DFT results

| Compound | Space group | Theory | Remark | ω<sub>max</sub>(Γ) [cm⁻¹] |
|---|---|---|---|---|
| YPd5Si | P4/mmm | PET-OMAD-S (machine-learned potential) | without LO-TO splitting | 338 |